DFT results

gas-phase dissociation VO(OiPr)3⁺ → V(OiPr)3⁺ + O by ωB97M-V//ωB97X-D3(BJ) (remark: not checked against measurements) → E_diss at 0 K 3.24 eV
reaction AlH3(N(CH3)3)* → AlH2(N(CH3)3)* + H* on Al/Sc-terminated Al3Sc(111) precovered with 10.3 Sc per nm², lateral cell area: 1.16 nm² by r2SCAN+rVV10//rev-vdW-DF2 (remark: the same calculation in rev-vdW-DF2 missed its lab check on clean surfaces' barriers; may include the slab's own magnetism; it may split as it lands; the saddle has no imaginary mode on a rigid slab) → forward activation barrier from the adsorbed reactant 0.10 eV
gas-phase reaction SbH2Et → SbH + C2H6 by transition-state theory on r2SCAN-D4//PBE0-D3(BJ) (remark: not checked against measurements; the products need a change of spin) → log10[k∞(200 °C)/s⁻¹] -5.4, log10[k∞(300 °C)/s⁻¹] -2.1, log10[k∞(400 °C)/s⁻¹] 0.3
GaN, hydrogen–phosphorus complex (H_i–P_N), charge 0, spin 1/2, about Cs symmetry, nucleus: Ga with 4 N at 1.91 to 1.96 Å, 4.21 Å from the atom with the most spin, mean of 2 alike by DD-PBE0 on HSE06 geometries (remark: this charge is never the stable one; the isotropic part lacks core polarization) → isotropic hf interaction constant a of ⁶⁹Ga 36.0 MHz, anisotropic part (A∥ − a_iso)/2 of the ⁶⁹Ga hyperfine interaction 2.31 MHz
LaRu3B2 in P6/mmm, r2SCAN structure by HSE06 → (ρ₀λ)_a, constant mean free path 12.2 ×10⁻¹⁶ Ω m², ρ₀λ product along c (constant mean free path approximation) 8.33 ×10⁻¹⁶ Ω m², constant-mean-free-path ρλ (harmonic mean over the three principal axes) 10.6 ×10⁻¹⁶ Ω m²
gas-phase reaction Zn(NCO)2 → Zn(NCO) + NCO by PBE0-D3(BJ) (remark: not checked against measurements) → bond dissociation energy at 298 K (as an enthalpy) 419.0 kJ mol⁻¹, reaction entropy ΔSr (298 K, 1 bar) 162 J/(mol K)
isolated V⁰–Xe⁰ atom pair, most stable electronic state found, E = 0 for the dissociated atoms by scalar-relativistic ωB97M-V (remark: not checked against measurements) → pair interaction energy at an interatomic distance of 0.3 Å 7899.3 eV, pair interaction energy at an interatomic distance of 0.35 Å 5344.0 eV, pair interaction energy at an interatomic distance of 0.4 Å 3767.1 eV, pair interaction energy at an interatomic distance of 0.45 Å 2737.9 eV, pair interaction energy at an interatomic distance of 0.5 Å 2006.3 eV, pair interaction energy at an interatomic distance of 0.6 Å 1098.2 eV
Zn2SrGe2 in I4/mmm, r2SCAN lattice parameters and atomic positions by PBEsol + Boltzmann transport with a constant mean free path (remark: the same calculation in r2SCAN missed its lab check) → apparent carrier density 1/(e·abs(⟨RH⟩)) at 295 K 1.68 ×10²² cm⁻³, μH(295 K) per nm of mean free path 1.51 cm²/(V s)